First-principles data

At the PBEsol level, Mo2Co2Ni in I4/mmm, no. 139 shows a lattice constant a of 2.600 Å and a lattice constant c of 18.24 Å. At the PBE level, substitutional Al (Al_Sn) in white tin (Sn) (6.25% Al-doped) shows a density of states within about 0.4 eV of the Fermi level of 0.505 states/eV per atom. According to PBEsol, scheelite-type AgReO4 has a static permittivity of 9.5. According to r2SCAN, the (100) surface of PdSeS in Pca21 (5.8 Å film) has an ionization energy of 5.61 eV. According to PBE0, In2TaVO8 in Amm2, no. 38 (remark: doubtful: it includes the strain energy of another functional's geometry) has an energy of mixing from InVO4 and InTaO4 in the Cmcm structure of 9.896 meV/atom. At the PBEsol level, the (100) surface of Ga3NAs2 in Imm2 (3.7 Å film) shows an ionization energy of 5.50 eV. At the SCAN level, a neutral Se monovacancy (V_Se) (site 2 of 3) in Mo3WS5Se3 in P3m1, no. 156 (36 atoms/cell) shows a calculated widest gap near the Fermi level of 0.435 eV and a calculated gap between filled and empty levels of 0.435 eV. At the PBE+D3(BJ) level, GeSi2N4(010) surface in P21/m, no. 11 (film 5.9 angstroms in thickness) shows a calculated smallest direct gap of 1.585 eV. According to PBE, ordered NiGe0.5Si0.5(100) surface in P21, no. 4 (film 4.7 angstroms in thickness) has a density of states within about 0.2 eV of the Fermi level of 0.405 states/eV per atom. At the PBE+rVV10L level, the (001) surface of rock-salt BaSe in Fm-3m (16.4 Å film) shows an ionization energy of 4.25 eV. Experiment gives BaSe (cubic, Fm-3m) an ionisation energy of 4.7 eV (298 K, photoelectric threshold). According to r²SCAN+rVV10, NiTi martensite(010) surface (film 6.0 angstroms in thickness) has a calculated band gap of 0.00 eV. Measurements on bulk NiTi (martensite, P21/m) find a band gap of 0 eV (metallic, no gap). According to PBEsol, a (111)-oriented surface of awaruite (Ni3Fe) (film 4.0 angstroms in thickness) has a surface energy of 2.34 J/m2. At the HSE06 level, rock-salt BaTe shows a calculated band gap of 2.33 eV. According to r2SCAN, the (11-20) surface of ilmenite NaSbO3 in R-3 (5.3 Å film) (remark: doubtful: the cells may differ in a second way, such as a distortion that only some of them made, so their differences needn't come from the stated change) has an ionization energy of 7.04 eV. At the mBJ level, Mn on the Li site (Mn_Li) in LiGaO2 in Pna21, no. 33 (1-in-8 replacement) (remark: doubtful: the moment doesn't fit the electron count, so bands are partly filled on this k-mesh) shows a net spin moment of the cell of 5.037 μB and a largest spin moment on one atom of 4.463 μB. At the WC level, Al on the Si site (Al_Si) in MoCoSi in F-43m, no. 216 (25% Al-doped) shows a net spin moment of the cell of 0.000 μB and a largest spin moment on one atom of 0.000 μB.